trigonal Bi₂Se₃ (P31c, No. 159) was studied in r²SCAN (remark: doubtful), where its hole mass (harmonic mean over directions) equals 0.537 m_e. As measured, Bi2Se3 (R-3m) has a hole mass of 0.125 m_e.